First-principles data

When a free-standing ZrO2 slab (parent phase: tetragonal P42/nmc, orientation: (001), cation layers: 6) (indices based on a 3.6 × 3.6 × 5.2 Å unit cell, Cl substituted for 1 O per 26 Å² on each face, 2 Cl per O removed) is calculated with HSE06 on r²SCAN+rVV10 geometries (remark: not checked against measurements; it may have no barrier to the lower form; only metastable; the k-mesh can miss a band edge), the average bulk-based EA of the two surfaces is 4.47 eV.